Calculated properties

With HSE06 (partly with r²SCAN force constants) + T-matrix and Boltzmann transport, we obtain for Be-site Hf in wurtzite beryllia [P6_3mc, hexagonal] (direction-averaged, q = +2, n_def = 1e20 cm⁻³, carrier-phonon scattering not included) (remark: the same calculation in r2SCAN missed its lab check on dopants that give free carriers; the defect's scattering is probably a little low; rough, as a distortion around the defect is nearly unstable) a lattice contribution to thermal conductivity at 300 K including boundary scattering with Lb = 20 nm of 42.1 W/(m K), a lattice contribution to thermal conductivity at 300 K including boundary scattering with Lb = 100 nm of 83.1 W/(m K) and a lattice contribution to thermal conductivity at 300 K including boundary scattering with Lb = 1000 nm of 112 W/(m K).
Calculations on the gas-phase dissociative ionization e⁻ + HCOOMe → CH3OCO⁺ + H + 2 e⁻ (parent molecule: methyl formate) with CCSD(T)//ωB97X-D3(BJ) yield a thermochemical threshold Eth(0 K) of 11.59 eV.
Calculations on an O atom (bonded to H and C; donating an H bond to O) of intact adsorbed acetylacetone (enol) on clean (111) surface of copper (at a coverage of 1.14/nm²) with r²SCAN ΔSCF on r²SCAN+rVV10 geometries (remark: not checked against measurements) yield a core-level O 1s binding-energy shift (relative to O bonded to H and C in gaseous Hacac, after adding the adsorbate-free surface's work function) of -0.89 eV, an initial-state part of the O 1s shift (relative to O bonded to H and C in gaseous Hacac, after adding the adsorbate-free surface's work function) of 1.54 eV and a final-state (screening) part of the O 1s shift (relative to O bonded to H and C in gaseous Hacac, after adding the adsorbate-free surface's work function) of -2.43 eV.
With r²SCAN on r²SCAN+rVV10 geometries, we obtain for an O atom (in C9H17N2O3Zr; bonded to O and C; one of 2 alike) of the adsorbed product of the step O-Zr(C5H5)(NMe2)2* + O3 → O-Zr(NMe2)2(C5H5O3)* (earlier: ZrCp(NMe2)3 binds at O-H and loses NMe2 as HNMe2) on hydroxylated monoclinic ZrO2(-111), with 4.5 bridging OH per nm² (coverage 0.75 per nm²) (remark: the product may have lower forms) a Bader effective charge of oxygen in the ground state of -0.53 e.
Calculations on one Mo atom on free-standing monolayer h-BN with a single B vacancy, at 2% biaxial tension (where it lands, in a periodic sheet of 71 atoms) with HSE06+rVV10 on r²SCAN+rVV10 geometries yield a HOMO level, with the atom-side vacuum level as zero of -4.96 eV and a lowest unoccupied level relative to vacuum on the atom side of -1.76 eV.
Calculations on the reaction O-H* + NbCl5 → O-NbCl4* + HCl (first ligand exchange) on OH-terminated α-cristobalite SiO2(101) with 4.9 OH nm⁻² as single silanols (A_cell = 1.63 nm²) with HSE06-D3(BJ)//r²SCAN+rVV10 with a ωB97M-V cluster correction (remark: r2SCAN+rVV10 missed its lab check on barriers) yield an activation energy from the adsorbed state of 0.54 eV, an ETS relative to the separated reactants of -0.64 eV, a reverse barrier (from an intermediate) of 0.50 eV and an overall activation energy (maximum energy increase from any state to any later state, including desorption) of 0.54 eV.
Calculations on a Zn atom (bonded to 4 O; 2.90 Å from the defect) at an O vacancy (charge 0; the missing O was bonded to 3 In; nearest metals In at 1.9 Å, In at 2.0 Å, In at 2.1 Å, Zn at 2.9 Å and Ga at 3.4 Å) in amorphous InGaZnO4 generated with a cooling rate of 3 K/ps with DFT (r2SCAN) (remark: not checked against measurements; a learned potential made the glass; with the core hole its sign may differ) yield a ΔEB(Zn 1s, initial state) with respect to the pristine-film Zn average of -0.44 eV and a ΔEB(Zn 1s, initial state) with respect to the same site in the defect-free cell of 0.19 eV.
Calculations on a Zn atom (bonded to 4 O; 2.72 Å from the defect) at interstitial H (charge -1; as H on metal; nearest metals Ga at 1.6 Å, Zn at 2.1 Å, Ga at 2.6 Å, Zn at 2.7 Å and Ga at 3.1 Å) in amorphous In-Ga-Zn-O (In:Ga:Zn = 1:1:2) with HSE06 on r²SCAN geometries (remark: such values missed their lab check; a learned potential made the glass; usually not the lowest form at this charge) yield a ⁶⁷Zn C_Q of 24.0 MHz.
With r²SCAN+rVV10, we obtain for monoclinic ZrO2, space group P21/c, with Sc on 6.25% and V on 6.25% of cation sites (0 GPa, Zr28Sc2V2O64 quasirandom supercell, single configuration) a ⟨Z*⟩ of Sc of 4.03 e, a ⟨Z*⟩ of Zr of 5.34 e, a ⟨Z*⟩ of V of 5.60 e and a ⟨Z*⟩ of O of -2.64 e.
With r²SCAN + Boltzmann transport with a constant mean free path, we obtain for SrPtGe [P213] (r2SCAN structure) (remark: this method missed its lab check) a low-field ordinary Hall constant at 295 K (positive if hole-like) of 11.2 ×10⁻¹⁰ m³/C.
Calculations on an interstitial Mn atom in corundum (aluminium oxide) with DD-RSH-CAM (remark: a lower state may be missing; a further charge may be stable; this method missed its lab check) yield a lowest stable charge state q of -2 e.
Calculations on F-for-O substitution in the W(110)/a-Al2O3/W(110) stack (excess O: 6.2 nm⁻²) (at interface 1, 1.8 Å away from the last atomic plane of the electrode, bonded to 1×Al and 3×W, 8.8×10¹³ cm⁻²) with DFT (PBEsol) (remark: one site in one model; the defect moves or rebonds away from this site; only its sign was checked against measurements) yield an electron Schottky barrier shift (positive if the effective work function rises) of 0.23 eV.